Simulation summary

double perovskite Sr₂MgReO₆, (101) face, terminated by half a layer of Mg, with O beneath
functional: r²SCAN
moment within spheres of topmost atoms (Re): 0.37 μB

C15 EuAl₂, (110) face, terminated by half a layer of Al, with EuAl beneath
functional: r²SCAN
moment within spheres of topmost atoms (Eu): 6.90 μB

rubidium ruthenate(VI) in Pnma, (101) face, terminated by half a layer of O, with half a layer of O and RuO₂ beneath
functional: r²SCAN
moment within spheres of topmost atoms (Ru): 0.79 μB

Ti₃Sn in Pm3̄m, (110) face, terminated by half a layer of Ti, with TiSn beneath
functional: r²SCAN
moment within spheres of topmost atoms (Ti): 1.50 μB

Ag2FeSnSe4 in Pmn21, (010) surface, ending in 2 Se over 2 Ag
functional: r2SCAN+rVV10
moment within spheres of topmost atoms (Fe): 3.34 μB

MgNi₂O₄ in I4₁/a, (101) face, terminated by half a layer of Ni, with Mg beneath
functional: r²SCAN
moment within spheres of topmost atoms (Ni): 1.44 μB

NdMn₂Si₂ in I4/mmm, (103) face, Mn-terminated, with Si beneath
functional: r²SCAN
remark: 4f moments left out
moment within spheres of topmost atoms (Mn): 3.84 μB

dinickel orthosilicate in Pnma, (100) face, Ni-terminated, with 2 O beneath
functional: r2SCAN+U
moment within spheres of topmost atoms (Ni): 1.58 μB

KCeSiS₄ in P2₁/m, (001) face, K-terminated, with S beneath
functional: r2SCAN+rVV10
moment within spheres of topmost atoms (Ce): 0.99 μB

Co₃Pt₅ in Cmmm, (221) face, Co₃Pt₅-terminated, with Co₃Pt₅ beneath
functional: r²SCAN
moment within spheres of topmost atoms (Pt): 0.30 μB
moment within spheres of topmost atoms (Co): 2.25 μB

gadolinium aluminium garnet in Ia3̄d, (110) face, terminated by half a layer of Al, with O beneath
functional: r²SCAN
moment within spheres of topmost atoms (Gd): 6.79 μB

trimanganese silicide in Pmmn, (010) face, terminated by half a layer of MnSi, with 2 Mn beneath
functional: r²SCAN
moment within spheres of topmost atoms (Mn): 3.95 μB